First-principles data

Cu in Fm$\bar{3}$m, no. 225, Ru impurity on the (100) surface, Ru atom adsorbed at the step, Ru–Ru spacing 7.6 Å along it, steps running along [011] between 11.4 Å terraces on non-reconstructed vicinal (9 $\bar{1}$ 1) by RPBE on rescaled PBEsol geometries (remark: relaxed with another moment than this method's) -> magnetic moment of Ru 1.8 μB